First-principles data

Compound; Space group; Functional; Valence spin splitting [meV]; Valence spin splitting coefficient α [eV Å]; Conduction spin splitting [meV]; Conduction spin splitting coefficient α [eV Å]
triclinic C12H10N4O3; P-1; r2SCAN + spin-orbit coupling; 0.00; 0.00; 0.00; 0.00